IrMg₂Pt in Fm3̄m, no. 225
functional: DFT-r2SCAN
NN Mg–Ir separation: 2.69 Å
NN Mg–Pt separation: 2.69 Å

CoRu₂Sc₃Sn₃ in P6̄2m, no. 189
functional: DFT-r2SCAN
calculated band-gap energy: 0.00 eV

AgLaSeSrTe₂ in Cmcm, no. 63
functional: r²SCAN+rVV10
electron band mass: 0.70 m_0

Ba3CeInS6 in R-3c
functional: r²SCAN+rVV10
main component Vzz of the EFG tensor at Ba: 4.63 ×10²¹ V/m²
EFG asymmetry parameter η at the Ba site: 0.43
Ba quadrupolar coupling constant CQ (absolute value): 26.4 MHz
position of the highest-frequency peak in the barium NQR spectrum: 13.6 MHz
main component Vzz of the EFG tensor at In: -1.95 ×10²¹ V/m²
EFG asymmetry parameter η at the In site: 0.00